Calculated properties

1. NbTaSe₃ (P2₁/m), under uniaxial strain of -1.5% in the [010] direction: GGA-PBE first-shell Ta bond distance (max.) 2.741 angstrom, average transverse strain 0.362 %
2. Mg2GaAl3O8 (Cm), -0.75% uniaxial strain along [010]: GGA-PBEsol lattice parameter a 16.89 angstrom, lattice constant b 3.090 angstrom, lattice parameter c 5.418 angstrom, density 3.865 g cm⁻³, average distance from each atom to its closest neighbor 1.904 angstrom, minimum first-shell distance around Al 1.757 angstrom